Within DFT (PBEsol), a Cd<sub>Al</sub> center in Sc<sub>2</sub>InAlN<sub>4</sub> (Pmm2) (1 out of 4) is found to have a calculated HOMO-LUMO gap of 0.000 eV.

Within DFT (PBE), HfWTe<sub>8</sub>(100) (P422) (19.4 Å thick film) (remark: doubtful: it includes the strain energy of another functional's geometry) is found to have a γ<sub>surf</sub> of 0.1 J/m^2.

Within PET-OMAD-S (machine-learned potential), a Sn<sub>Ti</sub> center in Ti<sub>2</sub>ZrN<sub>3</sub> (I4/mmm) (1 out of 10) is found to have a ΔE<sub>sub</sub> of 6.0 eV.

Sb3As (R-3m) was studied in r2SCAN meta-GGA, where its calculated energy gap equals 0.0 eV.

ZrSnS<sub>4</sub> (Imma) was studied in PW91 (remark: doubtful: the gap is so narrow that the bands may be inverted), where its CBM effective mass equals 0.21 m_e.

The (100) surface of LiBeAs (P4/nmm) (7.5 Å film) was studied in DFT (PBE) (remark: doubtful: it includes the strain energy of another functional's geometry), where its γ<sub>surf</sub> equals 0.6 J/m^2.

A V<sub>Mn</sub><sup>×</sup> center in Be<sub>2</sub>MnCo (Fm-3m) (cell size N<sub>atoms</sub> = 32) was studied in DFT (PBEsol), where its N(E) within ~0.4 eV of E<sub>F</sub> equals 0.527 states/eV per atom, its spin polarization near the Fermi level equals -31.81 %, its total spin moment per cell equals 21.65 μ_B and its maximum local spin moment equals 2.791 μ_B.

A V<sub>N</sub><sup>×</sup> center (site 2 of 3) in Nb<sub>8</sub>CN<sub>7</sub> (P-3m1) (cell size N<sub>atoms</sub> = 32) was studied in DFT (PBE), where its N(E) within ~0.4 eV of E<sub>F</sub> equals 0.353 states/eV per atom.